Simulation summary

| compound | symmetry | theory | result |
|---|---|---|---|
| WMoO$_6$ | #11 | rVV10 | volume per atom 13 Å3/atom |
| ZrPtGe | F-43m | DFT (LDA) | C$_{44}$ 81.25 GPa; Poisson's ratio ν$_H$ in the Hill approximation 0.325; polycrystalline longitudinal elastic wave velocity v$_l$ 4.939 km/s; S-wave velocity of the polycrystalline material 2.517 km/s; θ$_D$ from the mean sound velocity 315.7 K |